We ran evGW0@r2SCAN on ordered Ge₂ZnO₂Br₁.₅Cl₀.₅ (P1, triclinic) (at 4 gigapascals) and found that its calculated energy gap is 3.29 eV.

We ran HISS on Pd₃Co (I4/mmm, tetragonal) and found that its calculated energy gap is 0.00 eV.

We ran PBEsol on Mg3Y4Co2 (P2/m) (-0.75% uniaxial strain along [100]) and found that its calculated energy gap is 0.00 eV.

When HgCd3TeSe3 (R3m) is calculated with PBE0-1/3, the calculated energy gap is 2.05 eV.

We ran LDA on ordered Ga₀.₇₅Al₀.₂₅N (P3m1, trigonal) (ε_[0001] = +1.6%, uniaxial) and found that its calculated energy gap is 2.28 eV. Measurements on Ga0.75Al0.25N (alloy) find an optical gap of 4.2 eV (film, nanostructure, 10 K, approximate absorption edge, waveguide layer in GaN quantum dot heterostructure, photoluminescence excitation).

We ran LDA (VWN) on beta-BeO (ε_[100] = -3%, uniaxial) and found that its calculated energy gap is 7.30 eV. As measured, unstrained BeO (P63mc) has a band gap of 10.59 eV (ground-state structure, not zinc-blende; at Γ).

We ran PBEsol on Ru2NiSn3 (Cmmm) (on the lattice of Fe2NiSn3) and found that its calculated energy gap is 0.00 eV.

We ran r2SCAN-L on W₂TaS₂Se₄ (P3m1, trigonal) and found that its calculated energy gap is 0.00 eV.

When CaB₂Se₄ (Cccm, orthorhombic) (in the CaB₂S₄ lattice) is calculated with DSH, the calculated energy gap is 2.17 eV.

We ran r²SCAN on Ba2CuCl6 (I4/mmm) and found that its calculated energy gap is 0.00 eV.

We ran GW (G0W0 from r2SCAN) on ordered Mg₀.₅Zn₀.₅GaAlO₄ (Imm2, orthorhombic) and found that its calculated energy gap is 6.08 eV.

We ran DD-RSH-CAM+SOC on GaLi₃N₂ (Ia3̄, cubic) (biaxial ε_∥ = -3%, (110) plane) and found that its calculated energy gap is 4.49 eV. Experiment gives unstrained GaLi3N2 (cubic, Ia-3) a band gap of 4.15 eV.

We ran r²SCAN on GaAlAg₅Ca (Cmcm, orthorhombic) (in the CaPd₅AlGa lattice) and found that its calculated energy gap is 0.00 eV.

When C₉H₉ClO₃ (P2₁, monoclinic) (at 0.5 gigapascals) is calculated with RS-DDH, the calculated energy gap is 5.90 eV.

When La2Ir3RhGe4 (P-4m2) is calculated with BLYP, the calculated energy gap is 0.00 eV.

When CsInSe3 (Cc) (on the lattice of CsAlSe3) is calculated with HSE06, the calculated energy gap is 2.61 eV.